- Cs4MgF6 (R-3c, No. 167): DFT-HSE06 theoretical E_g 7.22 eV
- ZrCuSn (Pnma, No. 62): DFT-r2SCAN theoretical E_g 0.00 eV
- CuIn2AsTe2 (Cc, No. 9): DFT-HSE06 theoretical E_g 0.69 eV
- Gd3FeO6 (Cmc21, No. 36): DFT-HSE06 theoretical E_g 4.34 eV
- XA-type Co2FeAl: DFT-r2SCAN theoretical E_g 0.00 eV
- YInSe2 (R-3m, No. 166): r2SCAN+rVV10 theoretical E_g 0.87 eV
- CuHg2GaS4 (I-4, No. 82): r2SCANh theoretical E_g 0.83 eV
- Cd2Si2As3P (C2, No. 5): an optimally tuned hybrid with spin-orbit coupling theoretical E_g 1.73 eV
- MgHfN2 (I41/amd, No. 141): evGW0 theoretical E_g 2.01 eV
- EuAl2S4 (Cccm, No. 66): DFT-r2SCAN theoretical E_g 1.15 eV
- Pb2B2O5 (P1): DFT-HSE06 theoretical E_g 3.84 eV
- Mg2CoCr3S8 (R-3m): DFT-HSE06 theoretical E_g 1.98 eV